Simulation summary

## Pd6MnTa (P4/mmm), under 10 GPa pressure
HSE06 results
S-wave velocity of the polycrystalline material: 2.890 km/s
Debye temperature from elastic constants: 395.0 K

## Al2PoTe2 (Imm2)
PBEsol results
S-wave velocity of the polycrystalline material: 1.720 km/s
Debye temperature from elastic constants: 178.9 K

## Ba2Pd2SeS3 (Ima2)
MACE-MPA-0+D3(BJ) (machine-learned potential) results
S-wave velocity of the polycrystalline material: 1.790 km/s
Debye temperature from elastic constants: 203.3 K

## AgPdRhZr (Pmmm)
r2SCAN results
S-wave velocity of the polycrystalline material: 2.783 km/s
Debye temperature from elastic constants: 365.2 K

## NpSbS (P4/nmm)
PBEsol results
S-wave velocity of the polycrystalline material: 2.388 km/s
Debye temperature from elastic constants: 280.5 K

## PtCoLaSi2 (P4/nmm)
PBEsol results
S-wave velocity of the polycrystalline material: 2.648 km/s
Debye temperature from elastic constants: 344.4 K

## Cu2HgAl2S5 (Cc)
MACE-MPA-0 (machine-learned potential) results
S-wave velocity of the polycrystalline material: 2.198 km/s
Debye temperature from elastic constants: 267.2 K

## GaAl2Fe9 (C2/c)
MACE-MPA-0 (machine-learned potential) results
S-wave velocity of the polycrystalline material: 3.069 km/s
Debye temperature from elastic constants: 445.5 K

## ordered Ba0.5Sr0.5O2 (C2/m), under 12 GPa pressure
PBEsol results
S-wave velocity of the polycrystalline material: 3.038 km/s
Debye temperature from elastic constants: 426.8 K

## CoFe3Hf4 (P4/mmm)
PBEsol results
S-wave velocity of the polycrystalline material: 2.325 km/s
Debye temperature from elastic constants: 315.2 K

## ScNiC2 (Amm2)
r2SCAN results
S-wave velocity of the polycrystalline material: 4.560 km/s
Debye temperature from elastic constants: 687.5 K

## Ni7Hf (P-6m2)
r2SCAN results
S-wave velocity of the polycrystalline material: 2.439 km/s
Debye temperature from elastic constants: 361.0 K

## InNi2Gd2 (P4/mbm)
r2SCAN results
S-wave velocity of the polycrystalline material: 1.976 km/s
Debye temperature from elastic constants: 241.8 K

## Sn3Ir4FeLa2 (P-4m2), same cell size and shape as La2FeIr4Ge3
r2SCAN results
S-wave velocity of the polycrystalline material: 1.918 km/s
Debye temperature from elastic constants: 244.7 K

## GaZnLa (C2/m)
PBEsol results
S-wave velocity of the polycrystalline material: 2.478 km/s
Debye temperature from elastic constants: 292.9 K

## YSbS (P4/nmm)
PBEsol results
S-wave velocity of the polycrystalline material: 2.823 km/s
Debye temperature from elastic constants: 328.2 K

## Zn5MgS6 (C222)
PBEsol results
S-wave velocity of the polycrystalline material: 2.818 km/s
Debye temperature from elastic constants: 347.7 K

## NbZrCAs (P3m1)
PET-MAD-S 1.6 (machine-learned potential) results
S-wave velocity of the polycrystalline material: 3.922 km/s
Debye temperature from elastic constants: 520.6 K

## AlGa4BP6 (P3m1)
r2SCAN results
S-wave velocity of the polycrystalline material: 4.041 km/s
Debye temperature from elastic constants: 500.9 K

## Pd2Ta (Immm)
optB88-vdW results
S-wave velocity of the polycrystalline material: 2.351 km/s
Debye temperature from elastic constants: 312.5 K